Simulation summary

| formula | space group | case | method | workfunction [eV] |
|---|---|---|---|---|
| Li4Sn | R-3m | (0001) surface | r2SCAN | 2.33 |
| titanium tungsten germanide (TiW₂Ge₆) | C222 | (201) surface plane | r2SCAN | 4.38 |
| titanium vanadium carbide (Ti₂V₃C₄) | C2/m | (31-2) surface plane | r2SCAN | 4.10 |
| Zr-Ru compound Zr₄Ru | I4/m | (310) surface plane | r2SCAN | 4.19 |